| Formula | Method | Work function [eV] | Ordering energy [meV] | Thin-film stress [N/m] | Work of separation W_sep [J/m2] |
|---|---|---|---|---|---|
| Pd(100)/MgO/NiO stack strained by +2% | r2SCAN | 4.08 | 113 | -3.71 | 0.986 |
| Pt(100)/MgO/NiO stack strained by +2% | PBE | 4.48 | 70.0 | -2.41 | 0.900 |
| Ag(100)\|NiO\|NiO\|NiO at +1% strain | PBE+U | 3.64 | 69.6 | 0.577 | 0.492 |
| Ag(100)\|ZnO\|NiO\|ZnO at +0.35% strain | PBE+U | 3.75 | 67.9 | -2.87 | 0.349 |
| Ag(100)\|MgO\|NiO\|MgO at +2% strain | PBE | 3.14 | 214 | 4.74 | 0.419 |